How well do first-principles methods describe rhombohedral DyOF?

### Lattice constant a
| source | value | notes |
|---|---|---|
| DFT-PBEsol | 3.786 Å | calculated |
| lab | 3.819 Å | rhombohedral, hexagonal axes |

### Lattice constant c
| source | value | notes |
|---|---|---|
| DFT-PBEsol | 18.9 Å | calculated |
| lab | 19.04 Å | rhombohedral, hexagonal axes |